Simulation summary

Ti(NH)Br* + H* -> Ti(NH)* + HBr* on N/Ti-terminated TiN (100) by rev-vdW-DF2 (remark: this method missed its lab check; freeing the products takes more than this barrier; only an estimate, as no saddle converged; a reactant or product has no intact minimum) → activation barrier from the separately adsorbed reactants 2.68 eV
fourth transition state in the aqueous cleavage of the Si-N bond of Si(NH2)(OH)2-NHSiH3 (a cluster model of silicon nitride) by water (helped by H3PO4), 3 further explicit waters, etchant at 1 mol/L, associative path; at this point: Si-N breaks by ωB97M-V/SMD//B3LYP-D4 → Si-N Wiberg bond order (bond to the leaving group) 0.14, intrinsic atomic orbital charge on the central Si 1.90 e, intrinsic atomic orbital charge on the leaving N -1.00 e